formula & space group & case & method & remark & result \\
\hline
ScIn2YN4 & C2/m & - & PBEsol & doubtful & m$_h$* (harmonic average over directions) 0.605 m₀ \\
ordered Sn$_{0.5}$Ge$_{0.5}$S$_{0.5}$Se$_{1.5}$ & No. 6 & +2.4% biaxial strain in the (001) plane & PBE+D3(BJ) & - & strain energy E$_s$ 8.946 meV per atom; mean in-plane stress σ$_∥$ (positive = tensile) 2.494 GPa \\